Computed values

Calculations on orthorhombic HfVSi<sub>2</sub> (Pmn2<sub>1</sub>, orthorhombic) with PBE yield a DOS near E<sub>F</sub> (about ±0.2 eV) of 0.623 states/eV per atom.